Calculated properties

Calculations on RhHg2 (space group #123) (r2SCAN-optimized geometry) with PBEsol yield a ballistic-limit conductance per cross-sectional area, current crossing the (001) plane of 0.497 ×10¹⁵ S/m², a ballistic-limit conductance per cross-sectional area, current crossing the (100) plane of 0.455 ×10¹⁵ S/m², a ballistic-limit conductance per cross-sectional area, current crossing the (110) plane of 0.579 ×10¹⁵ S/m², a ballistic-limit conductance per cross-sectional area, current crossing the (101) plane of 0.458 ×10¹⁵ S/m² and a ballistic-limit conductance per cross-sectional area, current crossing the (111) plane of 0.441 ×10¹⁵ S/m².
Calculations on YRuSi (space group #62) (relaxed using the r2SCAN functional, b the shortest axis and c the longest) with HSE06 yield a ballistic-limit conductance per cross-sectional area, current crossing the (111) plane of 0.449 ×10¹⁵ S/m².
With r2SCAN+SOC, we obtain for YAu3 (space group #59) (r2SCAN-relaxed structure, a < c < b) a ballistic-limit conductance per cross-sectional area, current crossing the (001) plane of 0.355 ×10¹⁵ S/m², a ballistic-limit conductance per cross-sectional area, current crossing the (100) plane of 0.443 ×10¹⁵ S/m², a ballistic-limit conductance per cross-sectional area, current crossing the (010) plane of 0.472 ×10¹⁵ S/m², a ballistic-limit conductance per cross-sectional area, current crossing the (110) plane of 0.460 ×10¹⁵ S/m², a ballistic-limit conductance per cross-sectional area, current crossing the (101) plane of 0.424 ×10¹⁵ S/m² and a ballistic-limit conductance per cross-sectional area, current crossing the (011) plane of 0.432 ×10¹⁵ S/m².
With PBEsol, we obtain for CoPdP (space group #129) (r2SCAN-optimized geometry) a ballistic-limit conductance per cross-sectional area, current crossing the (001) plane of 0.223 ×10¹⁵ S/m², a ballistic-limit conductance per cross-sectional area, current crossing the (100) plane of 0.223 ×10¹⁵ S/m², a ballistic-limit conductance per cross-sectional area, current crossing the (110) plane of 0.218 ×10¹⁵ S/m², a ballistic-limit conductance per cross-sectional area, current crossing the (101) plane of 0.226 ×10¹⁵ S/m² and a ballistic-limit conductance per cross-sectional area, current crossing the (111) plane of 0.218 ×10¹⁵ S/m².
Calculations on hcp metallic lead with PBEsol (remark: not checked against measurements; the lattice has imaginary phonons at 295 K in one or more functionals) yield a ballistic-limit conductance per cross-sectional area, current crossing the (0001) plane of 0.928 ×10¹⁵ S/m², a ballistic-limit conductance per cross-sectional area, current crossing the (10-10) plane of 0.859 ×10¹⁵ S/m², a ballistic-limit conductance per cross-sectional area, current crossing the (11-20) plane of 0.831 ×10¹⁵ S/m², a ballistic-limit conductance per cross-sectional area, current crossing the (10-11) plane of 0.912 ×10¹⁵ S/m² and an average Sharvin conductance per unit area over all plane orientations of 0.902 ×10¹⁵ S/m².
With r2SCAN+SOC, we obtain for BaSi (barium monosilicide) (space group #63) (after r2SCAN structural relaxation, unit cell with c < a < b) a ballistic-limit conductance per cross-sectional area, current crossing the (111) plane of 0.123 ×10¹⁵ S/m².
With RPBE, we obtain for hcp zinc (remark: not checked against measurements) a ballistic-limit conductance per cross-sectional area, current crossing the (0001) plane of 0.772 ×10¹⁵ S/m², a ballistic-limit conductance per cross-sectional area, current crossing the (10-10) plane of 0.722 ×10¹⁵ S/m², a ballistic-limit conductance per cross-sectional area, current crossing the (11-20) plane of 0.776 ×10¹⁵ S/m², a ballistic-limit conductance per cross-sectional area, current crossing the (10-11) plane of 0.765 ×10¹⁵ S/m² and an average Sharvin conductance per unit area over all plane orientations of 0.780 ×10¹⁵ S/m².
Calculations on ZrBr (zirconium monobromide) (space group #166) (r2SCAN-optimized geometry) with LAK (remark: without dispersion, so weakly bound layers or chains may lie too far apart; its Fermi surface is small, so slight doping could change this greatly; it has a gap, or nearly one, in some functional, so may be no metal) yield a ballistic-limit conductance per cross-sectional area, current crossing the (0001) plane of 0.00231 ×10¹⁵ S/m², a ballistic-limit conductance per cross-sectional area, current crossing the (10-10) plane of 0.0236 ×10¹⁵ S/m², a ballistic-limit conductance per cross-sectional area, current crossing the (11-20) plane of 0.0233 ×10¹⁵ S/m² and a ballistic-limit conductance per cross-sectional area, current crossing the (10-11) plane of 0.0234 ×10¹⁵ S/m².
Calculations on fluorite-type lanthanum dihydride (space group #225) (r2SCAN-optimized geometry) with r2SCAN+SOC yield a ballistic-limit conductance per cross-sectional area, current crossing the (001) plane of 0.413 ×10¹⁵ S/m², a ballistic-limit conductance per cross-sectional area, current crossing the (110) plane of 0.426 ×10¹⁵ S/m² and a ballistic-limit conductance per cross-sectional area, current crossing the (111) plane of 0.451 ×10¹⁵ S/m².
With r2SCAN, we obtain for TaSn2 (space group #70) (r2SCAN-optimized geometry with lattice parameters a < b < c) a ballistic-limit conductance per cross-sectional area, current crossing the (001) plane of 0.335 ×10¹⁵ S/m², a ballistic-limit conductance per cross-sectional area, current crossing the (100) plane of 0.402 ×10¹⁵ S/m², a ballistic-limit conductance per cross-sectional area, current crossing the (010) plane of 0.448 ×10¹⁵ S/m², a ballistic-limit conductance per cross-sectional area, current crossing the (110) plane of 0.420 ×10¹⁵ S/m², a ballistic-limit conductance per cross-sectional area, current crossing the (101) plane of 0.395 ×10¹⁵ S/m² and a ballistic-limit conductance per cross-sectional area, current crossing the (011) plane of 0.442 ×10¹⁵ S/m².
With r2SCAN+SOC, we obtain for La3In4Ge (space group #140) (r2SCAN-optimized geometry) a ballistic-limit conductance per cross-sectional area, current crossing the (001) plane of 0.243 ×10¹⁵ S/m², a ballistic-limit conductance per cross-sectional area, current crossing the (100) plane of 0.233 ×10¹⁵ S/m², a ballistic-limit conductance per cross-sectional area, current crossing the (110) plane of 0.231 ×10¹⁵ S/m², a ballistic-limit conductance per cross-sectional area, current crossing the (101) plane of 0.240 ×10¹⁵ S/m² and a ballistic-limit conductance per cross-sectional area, current crossing the (111) plane of 0.232 ×10¹⁵ S/m².
With r2SCAN+SOC, we obtain for Zr3Pd4 (space group #148) (r2SCAN-optimized geometry) a ballistic-limit conductance per cross-sectional area, current crossing the (0001) plane of 0.434 ×10¹⁵ S/m², a ballistic-limit conductance per cross-sectional area, current crossing the (10-10) plane of 0.303 ×10¹⁵ S/m², a ballistic-limit conductance per cross-sectional area, current crossing the (11-20) plane of 0.301 ×10¹⁵ S/m² and a ballistic-limit conductance per cross-sectional area, current crossing the (10-11) plane of 0.412 ×10¹⁵ S/m².
With LAK, we obtain for Pt5Ga3 (space group #65) (after r2SCAN structural relaxation, unit cell with c < a < b) (remark: the lattice has imaginary phonons at 295 K in one or more functionals) a ballistic-limit conductance per cross-sectional area, current crossing the (001) plane of 0.550 ×10¹⁵ S/m², a ballistic-limit conductance per cross-sectional area, current crossing the (100) plane of 0.649 ×10¹⁵ S/m², a ballistic-limit conductance per cross-sectional area, current crossing the (010) plane of 0.312 ×10¹⁵ S/m², a ballistic-limit conductance per cross-sectional area, current crossing the (110) plane of 0.522 ×10¹⁵ S/m², a ballistic-limit conductance per cross-sectional area, current crossing the (101) plane of 0.557 ×10¹⁵ S/m² and a ballistic-limit conductance per cross-sectional area, current crossing the (011) plane of 0.517 ×10¹⁵ S/m².
Calculations on Pt2CuIn (space group #123) with HSE06 (remark: not checked against measurements) yield a ballistic-limit conductance per cross-sectional area, current crossing the (001) plane of 0.650 ×10¹⁵ S/m², a ballistic-limit conductance per cross-sectional area, current crossing the (100) plane of 0.475 ×10¹⁵ S/m², a ballistic-limit conductance per cross-sectional area, current crossing the (110) plane of 0.495 ×10¹⁵ S/m², a ballistic-limit conductance per cross-sectional area, current crossing the (101) plane of 0.592 ×10¹⁵ S/m², a ballistic-limit conductance per cross-sectional area, current crossing the (111) plane of 0.563 ×10¹⁵ S/m² and an average Sharvin conductance per unit area over all plane orientations of 0.549 ×10¹⁵ S/m².
With PBEsol, we obtain for Ca3Cu2Al7 (space group #166) (r2SCAN-optimized geometry) a ballistic-limit conductance per cross-sectional area, current crossing the (0001) plane of 0.353 ×10¹⁵ S/m², a ballistic-limit conductance per cross-sectional area, current crossing the (10-10) plane of 0.529 ×10¹⁵ S/m², a ballistic-limit conductance per cross-sectional area, current crossing the (11-20) plane of 0.543 ×10¹⁵ S/m² and a ballistic-limit conductance per cross-sectional area, current crossing the (10-11) plane of 0.524 ×10¹⁵ S/m².
Calculations on ZrAu3 (space group #59) (r2SCAN-relaxed structure, a < c < b) with PBEsol yield a ballistic-limit conductance per cross-sectional area, current crossing the (111) plane of 0.514 ×10¹⁵ S/m².